formula; system; method; remark; ΔEB(Hf 4f7/2) relative to the substrate line [eV]
pristine (001) facet of m-HfO2; "surface Hf atom (bonded to 6 O and H; 1.0 Å below the adsorbate-free surface's top heavy atom) beside reacted SiH3(NiPr2) (split into C6H16NSi (on Hf and O) and H (on Hf)), areal coverage of 0.95 per square nanometer"; HSE06 ΔSCF on r2SCAN+rVV10 geometries; "its lab check passed, but had no case like this; the surface is metastable, as it has a lower form; other products may be lower; less sure for a transition metal in a compound"; -0.23